First-principles data

Formula  Case  Theory  Shortest adsorbate-to-substrate I–Ru bond distance [Å]  d(I–H) in the adsorbate [Å]
HI on chd-precovered Ru(0001) (1.9 chd/nm²)  1.59 nm² cell, chd: 1,3-cyclohexadiene  rev-vdW-DF2  2.71  1.78